First-principles data

uncovered Si₀.₅Ge₀.₅(001) growth surface with 2×1 surface symmetry, reaction SiH2Cl2(g) → SiHCl2* + H* (dissociative adsorption) at the two atoms of one dimer (bare Si and bare Si), surface cell area 2.46 nm² / RPBE//r2SCAN+rVV10 (remark: r2SCAN+rVV10 missed its lab check on barriers; one random arrangement of the alloy) / activation barrier (from the adsorbed state): 0.28 eV / transition-state energy (relative to the separated reactants): 0.40 eV / reverse barrier: 1.97 eV / overall barrier (largest rise from any state to a later one): 0.40 eV
amorphous Si3N4 with 4.3 F and 4.3 NH per nm², reaction Ru(tmm)(CO)3 → Ru(tmm)(CO)2* + CO (Ru(tmm)(CO)3 = tricarbonyl(trimethylenemethane)ruthenium), 1.16 nm² cell / rev-vdW-DF2//r2SCAN+rVV10 (remark: r2SCAN+rVV10 missed its lab check on barriers; its edge-sharing tetrahedra may be unusually reactive; one patch of a glass that a learned potential made; the slab has a lower form) / activation barrier (from the adsorbed state): 1.90 eV / transition-state energy (relative to the separated reactants): 1.31 eV
(2×1)-reconstructed Si(100) carrying one H on every dimer atom, etch step (*Si)2(*SiH)SiH + CF2(g) → (*Si)(*SiH)SiH-CF2-*Si (CF2 inserting into the Si-Si back bond), surface unit cell of 1.18 nm² / ωB97M-V//r2SCAN+rVV10 (remark: r2SCAN+rVV10 missed its lab check on barriers) / activation barrier (from the adsorbed state): 0.69 eV / transition-state energy (relative to the separated reactants): 0.47 eV / reverse barrier: 2.16 eV / overall barrier (largest rise from any state to a later one): 0.69 eV
amorphous Al2O3 with 7.2 OH per nm², carrying the product of MoCl5 → MoCl4* + Cl* (with one of the surface's O pulled off it and onto the Mo in the product's settled form, so that the unit has no bond to the surface), reaction MoOCl4* + H2 → MoHOCl3* + HCl, 1.11 nm² surface unit cell / rev-vdW-DF2//r2SCAN+rVV10 (remark: not checked against measurements; one patch of a glass that a learned potential made; the precursor's own reaction is doubtful; the slab has a lower form) / activation barrier (from the adsorbed state): 0.99 eV / transition-state energy (relative to the separated reactants): 0.93 eV / reaction energy (from the separated reactants to the adsorbed products): 0.81 eV / reaction energy (from the separated reactants to the separated products): 1.31 eV / desorption energy of the gaseous product: 0.50 eV